Calculated properties

compound & symmetry & method & remark & result \\
\hline
monoclinic O$_{2}$P$_{2}$Se$_{3}$Sr$_{2}$ & C2/m & DFT-HSE06 & - & volume 21.5 Å³/atom \\
FeIr3 & P63/mmc & DFT-r2SCAN & not the ground state & net moment 0.84 μB/atom \\